crystal; space group; system; functional; remark; principal ⁴⁷Ti hyperfine value (smallest in size) [MHz]; principal ⁴⁷Ti hyperfine value (middle in size) [MHz]; principal ⁴⁷Ti hyperfine value (largest in size) [MHz]; core-polarization part of the isotropic ⁴⁷Ti hyperfine coupling [MHz]
wurtzite aluminium nitride; P63mc, #186; Mg atom occupying an Al lattice site complexed with a Ti atom occupying an Al lattice site, charge +1, spin 1/2, about Cs symmetry, nucleus: Ti with 4 N at 1.88 to 1.93 Å, part of the defect, 4.99 Å from the atom with the most spin; DFT-HSE06; transition-metal guests' couplings missed their lab check; -0.62; -0.63; -0.97; 0.06